{"compound": "rock-salt lead selenide", "space_group": "Fm-3m", "system": "+1.2% uniaxial strain parallel to [001]", "method": "HSE06", "theoretical lowest direct bandgap [eV]": 0.762, "measured": "unstrained PbSe (rocksalt, Fm-3m): smallest direct gap 0.29 eV (300 K, direct)"}
{"compound": "WVC2", "space_group": "Pmm2", "method": "PBEsol", "average volume per atom [Å3/atom]": 9.7}
{"compound": "Al3 Ir1", "space_group": "P6_3/mmc", "system": "(0001) in-plane biaxial strain of -4.5%", "method": "PBEsol", "average volume per atom [Å3/atom]": 14.1}
{"compound": "cobalt aluminide (CoAl)", "space_group": "P4/mmm", "system": "using the TaAl cell parameters", "method": "PBEsol", "N(E) within ~0.2 eV of E_F [states/eV per atom]": 1.753, "Fermi velocity averaged over the Fermi surface [10⁵ m/s]": 2.099, "degree of spin polarisation around E_F [%]": -69.02, "maximum site-projected spin moment [μ_B]": 1.014, "directionally averaged bare plasma frequency [eV]": 4.865, "Drude plasma frequency for light polarized in the basal plane [eV]": 4.329}